formula & space group & case & theory & remark & result \\
\hline
silicon (Si) & - & Zn at an interstitial site, charge +1, spin 1/2, about Td symmetry, nucleus: Si with 4 Si at 2.36 Å, 7.08 Å from the atom with the most spin, mean of 4 alike & r²SCAN on HSE06 geometries & probably depends on the cell's size & spin density integrated over the atom's Voronoi cell 0.000 electrons \\
4H-silicon carbide & - & substitutional Co impurity at the Si site, 4H polytype, charge -2, spin 3/2, on the hexagonal site of Si, about C3v symmetry, nucleus: Si with 4 C at 1.83 to 1.90 Å, 3.07 Å from the atom with the most spin, mean of 3 alike & HSE06 hybrid DFT & - & spin density integrated over the atom's Voronoi cell 0.014 electrons; integrated s spin density inside the atomic PAW sphere 0.001 electrons; p-projected spin magnetization within the atom's PAW sphere 0.001 electrons; d-orbital spin population in the atom's PAW sphere 0.004 electrons \\
monoclinic HfO2 & P21/c & vacancy of Hf next to a vacancy of O, charge -3, spin 1/2, on the O site with 3 Hf at a mean 2.08 Å, about C1 symmetry, nucleus: Hf with 6 O at 2.04 to 2.24 Å, 3.38 Å from the atom with the most spin & r²SCAN on HSE06 geometries & - & spin density integrated over the atom's Voronoi cell 0.278 electrons \\
cubic yttrium oxide & - & substitutional N impurity at the O site, charge +2, spin 1/2, about C1 symmetry, nucleus: Y with 5 O at 2.17 to 2.28 Å and 1 N at 2.55 Å, 2.55 Å from the atom with the most spin, mean of 2 alike & DD-PBE0 on HSE06 geometries & - & spin density integrated over the atom's Voronoi cell 0.018 electrons \\